{"formula": "Sc2NbB6", "sg": "P6/mmm", "case": "neutral Sc vacancy, 27-atom cell, from the pure elements", "xc": "GGA-PBEsol", "ΔE_f [eV]": 5.54}
{"formula": "Tc2P3", "case": "thin (100)-oriented layer, about 10 Å thick, with As for the outermost P", "xc": "HSE", "D(E) averaged from about 0.2 eV below to about 0.2 eV above E_F [states/eV per atom]": 0.355}
{"formula": "PbSn2SSe2", "sg": "I4/mmm, tetragonal", "case": "(110) facet, 14.8 Å film", "xc": "GGA-PBEsol", "average nearest-neighbor distance ⟨d_NN⟩ [Å]": 2.821, "film thickness measured between the outermost atomic centers [Å]": 11.70, "shortest interatomic distance [Å]": 2.775}
{"formula": "PdCuAu3", "sg": "Cm", "xc": "r²SCAN", "theoretical bandgap energy [eV]": 0.00}
{"formula": "Tl2ZrSe3", "sg": "P21/m, monoclinic", "case": "(010) facet, 8.0 Å film", "xc": "mBEEF", "CBM depth below vacuum [eV]": 3.55}
{"formula": "ZrVCo4", "sg": "F-43m", "case": "neutral Co-on-V antisite, 24-atom cell, from the pure elements", "xc": "HSE", "remark": "doubtful: it includes the strain energy of another functional's geometry", "ΔE_f [eV]": -1.99}
{"formula": "Mg4AlSn", "sg": "P4/mmm, tetragonal", "xc": "LAK", "D(E) averaged from about 0.4 eV below to about 0.4 eV above E_F [states/eV per atom]": 0.333}
{"formula": "VMoO5", "sg": "Cm, monoclinic", "case": "N substituting for O (N_O) (next to 1 Mo), 1 in 20", "xc": "HSE", "remark": "doubtful: it includes the strain energy of another functional's geometry", "ΔE_sub [eV]": 3.08}